DFT results

NbCo2Al3 (P4/mmm, No. 123) was studied in HSE06 hybrid DFT, where its DOS near EF (about ±0.4 eV) equals 0.320 states/eV per atom. Within r2SCAN meta-GGA, SrMgAuGe2 (I-4m2, No. 119) is found to have a DOS near EF (about ±0.4 eV) of 0.225 states/eV per atom and a maximum phonon frequency at Γ (simulation cell) of 268.4 cm⁻¹. Ti3CrN4 (Pm-3m) was studied in AM05, where its DOS near EF (about ±0.4 eV) equals 0.427 states/eV per atom, its spin polarization near the Fermi level equals 5.24 % and its largest local spin magnetic moment μ_spin equals 2.180 μB. Y2Ru4Ge2AsP (Amm2, No. 38) was studied in DFT (PBEsol) (remark: doubtful: it relaxed to a cell whose proportions differ from the given one's by over 8%), where its DOS near EF (about ±0.4 eV) equals 0.407 states/eV per atom, its G_VRH equals 83.96 GPa, its Hill-averaged Young's modulus equals 214.5 GPa, its maximum phonon frequency at Γ (simulation cell) equals 386.2 cm⁻¹, its ΔH_mix relative to YRu2GeP (I4mm) and YRu2GeAs (I4mm) equals 1.813 meV/atom and its Poisson's ratio from the Hill-averaged bulk and shear moduli equals 0.277. Ti2MoC2Si (P-6m2, No. 187) was studied in MS-B86bl, where its DOS near EF (about ±0.4 eV) equals 0.422 states/eV per atom. Within optPBE-vdW, BaSr3Ni4Si4 (I4mm, No. 107) (+2.25% isotropic strain within the (100) plane) is found to have a DOS near EF (about ±0.4 eV) of 0.717 states/eV per atom and an average in-plane normal stress (+ tensile, − compressive) of 1.238 GPa. Mg4Au4GaHg3 (P-43m) was studied in DFT (PBEsol) (remark: doubtful), where its DOS near EF (about ±0.4 eV) equals 0.421 states/eV per atom. Within r2SCAN+SOC, Nb3ZrTi2N6 (P4/mmm, No. 123) is found to have a DOS near EF (about ±0.4 eV) of 0.451 states/eV per atom.